{"formula": "Nb3V3Sb2", "sg": "#25", "xc": "r2SCAN", "spectral reflectance R(λ) at 450 nm [%]": 57, "spectral reflectance R(λ) at 550 nm [%]": 60, "spectral reflectance R(λ) at 633 nm [%]": 61, "spectral reflectance R(λ) at 650 nm [%]": 61}
{"formula": "NbPd3Al2", "sg": "#123", "xc": "r2SCAN", "spectral reflectance R(λ) at 450 nm [%]": 44, "spectral reflectance R(λ) at 550 nm [%]": 45, "spectral reflectance R(λ) at 633 nm [%]": 60, "spectral reflectance R(λ) at 650 nm [%]": 61}